Computed values

compound & symmetry & theory & remark & result \\
\hline
Cu deposited on Pd(100) at 370 K and 0.001 ML/s & - & DFT (PBE) & - & adatom diffusion barrier on a flat terrace 0.674 eV; E$_a$ for step descent 0.503 eV \\
monoclinic LaCCl & C2/m, #12 & r²SCAN+rVV10 & - & V/N 23.1 Å^3/atom \\
tetragonal PaPt$_3$Ge (protactinium platinum germanide) & I4mm, #107 & DFT (r2SCAN) & - & ρ 16.09 g/cm^3; energy relative to the most stable decomposition products 64 meV atom⁻¹; crystal binding energy relative to isolated atoms 6.30 eV atom⁻¹; density of states at the Fermi energy 0.54 per eV per atom \\
950 °C-grown GaP + 10% GaAs alloy (anion share 0.5, Be dopant at 10^19.5 atoms/cm³) & - & our DFT code (r²SCAN) & - & base-10 logarithm of the hole concentration per cm³ 19.50; acceptor level measured from the valence-band edge 0.0373 eV; log₁₀ solid solubility (cm⁻³) 20.29; μ − μ$_{sat}$ -0.400 eV \\
SrBe3O4 & P-62c & DFT (r2SCAN) & - & ρ 3.65 g/cm^3; energy relative to the most stable decomposition products -10 meV atom⁻¹; crystal binding energy relative to isolated atoms 6.06 eV atom⁻¹ \\
orthorhombic V$_2$BC & Cmcm, #63 & r²SCAN+rVV10 & - & net magnetization 0.00 μB/atom \\
10^19.3 cm⁻³ Ga-doped germanium grown at a temperature of 900 °C & - & VASP (PBEsol with hybrid band edges) & in holes, at the solubility limit & doping limit in cm⁻³ (log10) 20.67 \\
Ag(100)-supported MnO/NiO bilayer (MnO outermost) & - & VASP (PBE+U) & - & Φ 2.84 eV; energy of ordering 39.2 meV; ideal work of adhesion 0.474 J/m^2 \\
tetragonal Li$_2$Ca$_2$Ta$_3$O$_{10}$ (lithium calcium tantalum oxide) & I4/mmm, #139 & DFT (r2SCAN) & - & ΔH$_f$ -3.04 eV atom⁻¹ \\
trigonal Na-Eu-Yb compound Na$_2$EuYb$_2$ & P$\bar{3}$m1, #164 & r²SCAN+rVV10 & - & V/N 37.1 Å^3/atom \\
CuInSe$_2$:Zn (N_Zn = 10^18 cm⁻³, T$_{growth}$ = 950 °C, anion share = 0.8, Cu share = 0.8) & - & VASP (PBEsol) & - & base-10 logarithm of the hole concentration per cm³ 20.78; acceptor level measured from the valence-band edge 0.0386 eV; μ − μ$_{sat}$ -0.863 eV \\
orthorhombic SrAlO(BO$_3$) & Pccn, #56 & DD-r²SCANH with spin-orbit coupling & - & computed electronic band gap 8.23 eV \\
monoclinic HfTaSe$_4$ (hafnium tantalum selenide) & C2/m, #12 & r²SCAN+rVV10 & - & V/N 23.5 Å^3/atom \\
tetragonal Lu-Ac-Ir compound LuAcIr & I4/mmm, #139 & DFT (r2SCAN) & - & net magnetization 0.00 μB/atom \\
orthorhombic ZnTaF$_7$ (zinc tantalum fluoride) & Imma, #74 & hybrid DFT (HSE06) & - & computed direct band gap 6.80 eV \\
monoclinic ZnPtV$_2$O$_8$ (zinc platinum vanadium oxide) & C2/m, #12 & DFT (r2SCAN) & - & ΔH$_f$ -1.90 eV atom⁻¹ \\